DFT results

At the transition-state theory on PBE0-D3(BJ) level, the gas-phase reaction SiMe3(tBu) → SiHMe3 + Me2C=CH2 (remark: not checked against measurements) shows a log10(k∞/s⁻¹) at 200 °C of -27.0, a log10(k∞/s⁻¹) at 300 °C of -19.9 and a log10(k∞/s⁻¹) at 400 °C of -14.9. At the transition-state theory on PBE0-D3(BJ)//ωB97M-V level, the gas-phase reaction Hf(OEt)4 → HfH(OEt)3 + MeCHO (remark: not checked against measurements; the saddle lies below the separated products) shows a log10(k∞/s⁻¹) at 200 °C of -10.7, a log10(k∞/s⁻¹) at 300 °C of -6.6 and a log10(k∞/s⁻¹) at 400 °C of -3.7. According to transition-state theory on ωB97M-V//PBE0-D3(BJ), the gas-phase reaction InH2(iBu) → InH + isobutane (remark: not checked against measurements; unsure, as CCSD(T) disagrees) has a log10(k∞/s⁻¹) at 200 °C of -12.1, a log10(k∞/s⁻¹) at 300 °C of -7.7 and a log10(k∞/s⁻¹) at 400 °C of -4.5. According to transition-state theory on r2SCAN-D4//PBE0-D3(BJ), the gas-phase reaction Ta(tBu)F4 → TaHF4 + Me2C=CH2 (remark: not checked against measurements) has a log10(k∞/s⁻¹) at 200 °C of -2.0, a log10(k∞/s⁻¹) at 300 °C of 0.6 and a log10(k∞/s⁻¹) at 400 °C of 2.4. According to transition-state theory on CCSD(T)//PBE0-D3(BJ), the gas-phase reaction Ga(NEt2)3 → Ga(NHEt)(NEt2)2 + C2H4 (remark: not checked against measurements) has a log10(k∞/s⁻¹) at 200 °C of -16.6, a log10(k∞/s⁻¹) at 300 °C of -11.4 and a log10(k∞/s⁻¹) at 400 °C of -7.7. According to transition-state theory on CCSD(T)//PBE0-D3(BJ), the gas-phase reaction GaH2(hmds) → GaH + SiMe3(NHSiMe3) (hmds: bis(trimethylsilyl)amido) (remark: not checked against measurements) has a log10(k∞/s⁻¹) at 200 °C of -13.3, a log10(k∞/s⁻¹) at 300 °C of -8.7 and a log10(k∞/s⁻¹) at 400 °C of -5.4. According to transition-state theory on r2SCAN-D4//PBE0-D3(BJ), the gas-phase reaction Ga(NEt2)3 → GaH(NEt2)2 + EtN=CHMe (remark: not checked against measurements) has a log10(k∞/s⁻¹) at 200 °C of -3.8, a log10(k∞/s⁻¹) at 300 °C of -0.8 and a log10(k∞/s⁻¹) at 400 °C of 1.3. According to transition-state theory on CCSD(T)//PBE0-D3(BJ), the gas-phase reaction Te(NHMe)2 → TeH(NHMe) + HN=CH2 (remark: not checked against measurements) has a log10(k∞/s⁻¹) at 200 °C of -8.4, a log10(k∞/s⁻¹) at 300 °C of -4.6 and a log10(k∞/s⁻¹) at 400 °C of -1.9.